crystal; system; method; remark; result
β-Ga2O3(010) slab with a fluorinated surface holding 11.6 F per nm²; reaction Ga(Me2amd)2* + F* + H(Me2amd)(g) → Ga(Me2amd)3* + HF(g) (Me2amd = N,N'-dimethylacetamidinate) at a top Ga atom (originally bonded to 3 F and 2 O), 1.37 nm^2 surface supercell; r2SCAN+rVV10; "not checked against measurements; a state is an ion pair, not a neutral adsorbed molecule; a state may be metastable; the surface is metastable, as it has a lower form"; energy change on ligand uptake 0.66 eV
amorphous Al2O3 between Mo(110) electrodes; "O atom (bonded to 2 Al at 1.67 to 1.70 Å with an angle of 149°; 5.4 Å into the amorphous Al2O3 from the electrode's outer plane) in a stack"; DFT-r2SCAN; "one small model of the interface; the stack has a lower, rebuilt form"; "ground-state QTAIM charge of O -1.70 e; screening charge (electrons gained) on the core-hole atom in bands within roughly 1 eV of E_F 0.00"
HF-mediated Si–Ge bond scission in the SiGe model cluster Si(GeH3)F2-GeH3 in water; associative attack at 1 molar etchant, with 3 more water molecules included explicitly; r2SCAN-D4/SMD//B3LYP-D4; "this method missed its lab check; the change with temperature is unreliable; ωB97M-V's barriers for Ge and SiGe are far above those from measured etch rates"; log10 of the reaction rate per bond in 1/s from the Eyring equation at 80 °C with 1 M etchant 3.1
β-Si3N4(0001) with 6.0 NH2 and 6.0 NH per nm²; "etch step (*N)2ZrF2 + HF(g) + H2O(g) → (*N)ZrF3 + *NH + H2O(g) (HF breaking the Zr-N back bond, with H2O as the proton's relay; once the site has reacted with 1 HF; Zr in place of the reacting Si atom; the site also has a dative bond to *NH; the site also has a dative bond to *NH2), 1.50 nm² cell"; r2SCAN+rVV10; not checked against measurements; co-adsorption energy of the two reactant molecules (negative if bound) -1.43 eV